Crystal, Symmetry, System, Method, Remark, Result, lab value
ordered SnS₁.₂₅Se₀.₇₅, No. 156, "substitutional tantalum impurity at the tin site (site 2 of 4), with 25% tantalum", DFT-PBE, doubtful, net spin moment of the cell 0.469 μB; largest spin moment on one atom 0.286 μB, -
VZn₃, No. 221, "substitutional aluminum impurity at the zinc site, 1 out of 24", r²SCAN+SOC, -, density of states within about 0.4 eV of the Fermi level 0.459 states/eV per atom, -
HfSSe, -, "neutral Hf vacancy (next to 4 S and 2 Se) in a sheet, 27-atom cell", DFT (LDA), doubtful, electron affinity 5.10 eV, -
ordered Zr₀.₅Ti₀.₅Si, No. 11, "neutral titanium vacancy, cell size N_atoms = 32", DFT-PBEsol, -, mean outward shift of the defect site's first shell of neighbours -0.060 Å; largest shift of a host atom 0.115 Å, -
Al4As3Sb, P3m1, "neutral As vacancy (site 3 of 3), 32-atom cell, from the pure elements", DFT-PBEsol, -, defect formation energy 3.38 eV, -
LiBeIrCu, F-43m, -, SevenNet-l3i5 (machine-learned potential), -, energy of formation -0.19 eV/atom, -
ordered SnS₁.₅Se₀.₅, No. 8, "freestanding sheet, 4L", PET-MAD-S 1.6+D3(BJ) (machine-learned potential), -, cleavage energy 0.31 J/m2, -
SrS, -, "(001) film, about 12 Å thick, with Mg for the outermost Sr", DFT-PBE, -, ionization energy 6.02 eV, -
rock-salt zirconium(IV) carbide, -, "neutral native zirconium interstitial, cell size N_atoms = 54", DFT (r2SCAN), -, density of states within about 0.4 eV of the Fermi level 0.185 states/eV per atom, -
Ti₄Nb₃Al₉, No. 123, "neutral niobium vacancy (site 1 of 2), cell size N_atoms = 32", DFT (r2SCAN), -, mean outward shift of the defect site's first shell of neighbours -0.018 Å; largest shift of a host atom 0.053 Å, -
ordered Hf₀.₅Zr₀.₅S₂, No. 164, "neutral hafnium vacancy, biaxially strained by +1.5% in the (0001) plane, supercell of 24 atoms, pure-element chemical potentials", r²SCAN+rVV10, doubtful: it includes the strain energy of another functional's geometry, defect formation energy 7.98 eV, -
B2 ZrRu (1 1 0), No. 221, 18.3 Å thick, DFT-PBEsol, -, surface energy 2.32 J/m2, -
AgAl₃ (0 1 0), No. 12, 4.4 Å thick, PW91, -, density of states within about 0.2 eV of the Fermi level 0.354 states/eV per atom, -
ordered W₀.₅Mo₀.₅S₂, No. 187, "neutral tungsten-on-molybdenum antisite, supercell size: 24 atoms, reference: pure elements", DFT-PBEsol, doubtful: it includes the strain energy of another functional's geometry, defect formation energy 0.10 eV, -
Hg₃B₂O₆, No. 167, "freestanding sheet, 2L", PET-OMAD-S+D3(BJ) (machine-learned potential), -, cleavage energy 0.61 J/m2, -
ordered Sn₀.₅Ge₀.₅O₂, No. 65, "neutral germanium vacancy, cell size N_atoms = 24", DFT-PBEsol, -, net spin moment of the cell 3.989 μB; largest spin moment on one atom 0.473 μB, -
W₂MoSi₆ (0 0 1), No. 21, 6.6 Å thick, DFT-PBE, -, work function 4.25 eV, -
FeB-type YPt, Pnma, "(010) surface, 9.0 Å film", DFT-PBEsol, -, surface energy 1.52 J/m2, -
indium(II) telluride (InTe), No. 194, "freestanding sheet, 1 ML", r²SCAN+D3(BJ), -, hole mass (harmonic mean over directions) 3.220 m_e, -
HgFeAl4S8, F-43m, "neutral Al vacancy, 28-atom cell, from the pure elements", DFT-PBEsol, -, defect formation energy 5.02 eV, -
RuIr₂Si₆, No. 164, -, DFT (LDA), -, density of states within about 0.4 eV of the Fermi level 0.463 states/eV per atom, -
GeBi2Te4, R3m, "sheet, 1 layer", DFT (LDA), -, cleavage energy 0.34 J/m2, -
wurtzite aluminium antimonide (11-20), -, 6.5 Å thick, HSE06@PBE, -, electron affinity 4.22 eV, "AlSb (cubic, F-43m): electron affinity 3.6 eV"
chalcopyrite CdGeAs2, I-42d, "(110) surface, 16.8 Å film", DFT (r2SCAN), -, electron affinity 4.38 eV, -